* amorphous indium zinc oxide with an atomic In:Zn ratio of 1:5, O atom (bonded to 4 Zn; 3.85 Å from the defect) at interstitial H (charge -1; as a hydroxyl; nearest metals Zn at 2.3 Å, Zn at 2.5 Å, Zn at 2.5 Å, Zn at 2.5 Å and In at 2.8 Å): LAK on r²SCAN geometries (remark: such values missed their lab check; a learned potential made the glass; it may ionize in a larger cell; metals trap two of the electrons, and in HSE06 such forms are almost never as stable as charge +1; includes a lasting rearrangement of the glass) quadrupole coupling C_Q of ¹⁷O -2.75 MHz
* (Ga, Mo) co-doped rutile TiO2 with 2 Ga and 1 Mo on Ti sites in 16 formula units, lowest-energy configuration found, relaxed at zero stress, space group Cm, ideal rutile axes a ≤ b, single domain, clamped, 0 K: r²SCAN+rVV10 with PBEsol's Born charges and ε∞ (remark: this method missed its lab check; functionals disagree on whether it's polar; the cell is polar, so this may be a frozen ferroelectric's response; undoped rutile TiO2 comes out much too soft) lowest principal static permittivity 178, middle principal static permittivity 197, highest principal static permittivity 252
* amorphous In-Ga-Zn-O (In:Ga:Zn = 10:1:1), O atom (bonded to 3 In; 3.26 Å from the defect) at an O vacancy holding one H (charge +1; as H on metal; the missing O was bonded to 4 In; nearest metals In at 2.1 Å, In at 2.1 Å, In at 2.5 Å, In at 2.9 Å and Zn at 3.7 Å): DFT-r2SCAN (remark: such values missed their lab check; a learned potential made the glass) quadrupole coupling C_Q of ¹⁷O 4.58 MHz, field-gradient asymmetry η 0.31
* amorphous indium gallium oxide with an atomic In:Ga ratio of 1:2, O atom (neighbours Ga at 1.84 Å (which has 4 O), Ga at 1.90 Å (4 O), Ga at 1.93 Å (4 O); 3.87 Å from the defect) at an O vacancy (charge +2; the missing O was bonded to 2 In and 1 Ga; nearest metals Ga at 2.2 Å, In at 2.5 Å, Ga at 2.5 Å, In at 2.9 Å and In at 3.5 Å): r²SCAN ΔSCF (remark: not checked against measurements; a learned potential made the glass; without the cell's charged background, about 0.2 eV higher per unit of positive charge) core-level O 1s binding-energy shift (relative to its element's mean in the defect-free film) 0.66 eV
* NH2/NH-terminated a-Si3N4 (4.3 NH2 nm⁻², 4.3 NH nm⁻²), etch step (*N)2SiF2 + HF(g) + HF(g) → (*N)SiF3 + *NH + HF(g) (HF breaking the Si-N back bond, with a second HF as the proton's relay; once the site has reacted with 1 HF), 1.16 nm² slab cell, reaction at the Si with starting bonds of 1.59 and 1.60 Å to F and 1.71 and 1.73 Å to N, of which the 1.71 Å one is cleaved: RPBE//r²SCAN+rVV10 (remark: r2SCAN+rVV10 missed its lab check on barriers; a higher saddle may lie on the way; a proton is already shared or passed in the adsorbed state; its edge-sharing tetrahedra may be unusually reactive; one patch of a glass that a learned potential made; one site of one small amorphous model; the surface is metastable, as it has a lower form) activation barrier (from the adsorbed state) 1.18 eV
* Nb3Al (triniobium aluminide) (No. 223), freestanding [111]-oriented nanowire, 0.77 nm in diameter,, 24 atoms per unit cell, composition Al6Nb18, T = 300 K, transport along the wire axis: PBEsol + non-self-consistent spin-orbit coupling on rescaled r²SCAN geometries (remark: not checked against measurements; functionals differ widely on its moments; very sensitive to the Fermi level) ballistic conductance 5.01 G₀, ballistic conductance per cross-sectional area 0.841 ×10¹⁵ S/m², ratio to the bulk's ballistic conductance per area 0.889, ratio to the bulk's conductivity (at the same constant relaxation time) 0.839
* reaction ZrCpCl3* + Si* → ZrCpCl2* + SiCl* on Si-terminated ZrSi2(021) (axes c < a < b): optB88-vdW//rev-vdW-DF2 (remark: the same calculation in rev-vdW-DF2 missed its lab check) activation barrier from the separately adsorbed reactants 0.64 eV
* Sb5 cluster adsorbed on clean GaAs(110), lowest-energy non-flat-lying structure: r²SCAN+rVV10 shortest Sb-Sb distance within the cluster 2.83 Å, shortest distance to a surface As atom 2.59 Å, net Bader charge on the cluster 0.13 e, net Hirshfeld spin moment on the cluster 0.4 μB, adhesion energy against the free cluster frozen in this shape (positive if bound) 5.31 eV
* α-cristobalite SiO2(101) with 4.9 single silanols per nm², band of the skeletal bend at C bonded to three C and Ru (mixed with the symmetric Ru-C stretch of C bonded to three C and Ru; C-C stretch of CH3 bonded to C; the 2nd highest in wavenumber of 4 such; one mode per cell) at the reacting site after the step O-H* + Ru(EtCp)(dmpd) → O-Ru(dmpd)* + EtCpH (dmpd = 2,4-dimethylpentadienyl), 1.6 nm² cell: DFT-PBEsol (remark: not checked against measurements; the product may have lower forms) infrared intensity (per cell, field normal to the surface) 1.1 km/mol
* Rh(C2H4)2(acac) adsorbed on Rh(111) precovered with 11.4 Al per nm², 1.57 nm² cell, acac: acetylacetonate: rev-vdW-DF2 (remark: this method missed its lab check on clean surfaces; the surface itself rearranges; it may split as it lands; the layer has a lower arrangement that the search missed; the search may have missed a lower arrangement of the layer) adsorption energy (negative if bound) -4.71 eV
* one F guest atom on suspended monolayer graphene with a V_2 vacancy in which the 4 rim carbons are replaced by N, saddle-point configuration for penetration: HSE06-D3(BJ) on r²SCAN+rVV10 geometries net spin moment 1 μB
* gas-phase dissociation Sc(NH2)(OiPr)2 → Sc(NH2)(OiPr) + OiPr: B2GP-PLYP-D3(BJ)//ωB97X-D3(BJ) (remark: not checked against measurements) bond dissociation energy at 0 K 5.17 eV